DFT results

We ran SevenNet-l3i5+D3(BJ) (machine-learned potential) on La2CF2 (R-3m) and found that its cell volume per atom is 18.9 Å³/atom.

When ordered Hf0.25Ti0.75O2 (C2/m) is calculated with DFT (r2SCAN), the cell volume per atom is 10.9 Å³/atom.

We ran DFT (LDA) on In2NbSbO8 (P2) and found that its cell volume per atom is 11.8 Å³/atom.

We ran PET-OMat-S (machine-learned potential) on Nb3Ru4Ti (I4/mmm) and found that its cell volume per atom is 15.8 Å³/atom.